CoSi (space group Pnma) by SG4 => volume 11.2 Å³ per atom
Hg3La2Sr (space group P4/mmm) by HSE06 => volume 30.7 Å³ per atom
SnAuPd2Ag2 (space group P1) by r²SCAN => volume 17.1 Å³ per atom
CrP2 (space group P-6m2) by WC => volume 14.1 Å³ per atom
SnGa4Sb2Se (space group I-42m) by LDA => volume 26.8 Å³ per atom
ordered Mg0.5Zn0.5O (space group R-3m) by PET-MAD-S 1.6+D3(BJ) (machine-learned potential) => volume 9.4 Å³ per atom
AlAg3 (space group Imm2) by SOGGA => volume 16.0 Å³ per atom
ScAcTeO6 (space group P312), +1% axial strain in the [0001] direction by HSE06 => volume 14.7 Å³ per atom